Simulation summary

With DFT (r2SCAN), we obtain for the (1 1 0) Ag6 Ge4 P12 S1 Si6 surface [I-43m, #217] a work function of 5.15 eV. Calculations on Mo2 S4 Se2 Si1 [P2<sub>1</sub>/m, #11] with r2SCAN+rVV10 yield a density of 4.90 g/cm³, an energy above competing phases of 34 meV/atom and a cohesive energy of 4.64 eV/atom. With hybrid DFT (HSE06), we obtain for Li2 O9 Ta2 Te1 [R3c, #161] (temperature: 300) a lattice thermal conductivity in its best direction at 300 K by the Boltzmann equation in HSE06 of 7.22 W/(m K), a mean lattice thermal conductivity with one isotope of each element at 300 K by the Boltzmann equation in HSE06 of 5.34 W/(m K), a share of the heat-carrying phonons' scattering that is by four-phonon collisions at 300 K by the Boltzmann equation in HSE06 of 8.0 %, a free path beyond which half of the heat is carried at 300 K by the Boltzmann equation in HSE06 of 49.7 nm, a lattice thermal conductivity along a at 300 K by the Boltzmann equation in HSE06 of 4.38 W/(m K) and a lattice thermal conductivity along b at 300 K by the Boltzmann equation in HSE06 of 4.38 W/(m K). Calculations on Pd3BiTe [R3] with r2SCAN with the coupling to phonons yield a Sommerfeld coefficient γ in r2SCAN of 8.62 mJ/(mol K²). With DFT (r2SCAN), we obtain for In<sub>4</sub>Se<sub>5</sub> (indium selenide) [C2, #5] (temperature: 600, carriers: electrons, doping: 19) a mobility of electrons at 600 K by AMSET along the second-best axis of 13 cm²/(V s), a share of polar phonons in the pure crystal's scattering of electrons at 600 K of 88 %, a rate at which polar phonons scatter electrons in the pure crystal at 600 K of 269.4 per ps, a mobility with 10¹⁹ electrons per cm³ at 600 K by AMSET of 10 cm²/(V s), a conductivity with 10¹⁹ electrons per cm³ at 600 K by AMSET of 15 S/cm and a peak power factor with electrons at 600 K by AMSET along the best axis of 12.6 μW/(cm K²). Calculations on ScAlSe3 [R3m] (temperature: 300) with r2SCAN+rVV10 yield a lattice thermal conductivity along c at 300 K by the Boltzmann equation in r2SCAN of 2.38 W/(m K). Calculations on a (1 1 0)-oriented surface of Tm<sub>5</sub>Mg<sub>2</sub>S<sub>8</sub> (thulium magnesium sulfide) [Immm, #71] with DFT (r2SCAN) yield a surface energy of 0.64 J/m2. Calculations on Al1 Se2 Te4 Y3 [Cmc2<sub>1</sub>, #36] (temperature: 900, bands: hse06, carriers: holes, doping: 19) with phonons at Γ and the response to a field (r2SCAN+rVV10) yield a static permittivity, as AMSET was given it of 13.4 and a polar phonon's effective energy of 26 meV.